Calculated properties

[r²SCAN] Ni₄TiPbO₈ [No. 216], with the lattice vectors of Ni₄TiGeO₈: theoretical electronic band gap = 0.2 eV
[HSE06@PBE] LuGa2AlO6 [R3]: theoretical electronic band gap = 5.0 eV
[PBEsol] KLaNbRuO₆ [No. 216], uniaxial [111] strain of -3%: theoretical electronic band gap = 0.0 eV
[PBEsol] Bi₂TiAlO₆ [No. 123]: theoretical electronic band gap = 0.0 eV
[GW (G0W0@PBE)] ordered Ge₀.₂₅Si₀.₇₅O₂ [No. 10]: theoretical electronic band gap = 6.6 eV
[GW (G0W0@PBE)] TaO₂F [No. 123]: theoretical electronic band gap = 3.1 eV; vs observed: TaO2F (Pm-3m): optical gap 4.1 eV (powder, diffuse reflectance)
[GFN1-xTB (tight binding)] 3R-WS₂, ε = +2% along [0001], all other strain components zero: theoretical electronic band gap = 1.9 eV; vs observed: unstrained WS2 (3R, R3m): optical gap 2.07 eV
[HSE06@PBE] Ga₅AlP₃As₃ [No. 25], ε = +2% along [001], all other strain components zero: theoretical electronic band gap = 1.9 eV
[HSE06+D4] Cu₂S [No. 224]: theoretical electronic band gap = 2.6 eV; vs observed: Cu2S (P21/c): band gap 1.2 eV (indirect)
[HSE06@PBE] PbCd₂F₆ [No. 139], ε_biax = +1.5% in the (001) plane: theoretical electronic band gap = 3.9 eV
[PBEsol] Na₂V₃S₆Te [No. 189]: theoretical electronic band gap = 0.0 eV
[PBE] ordered Si₀.₅Ge₀.₅ [No. 1]: theoretical electronic band gap = 0.0 eV; vs observed: Si0.5Ge0.5 (alloy, amorphous): optical gap 1.45 eV (film, hydrogenated a-Si,Ge:H, about 50 at.% Ge, glow discharge, Tauc plot)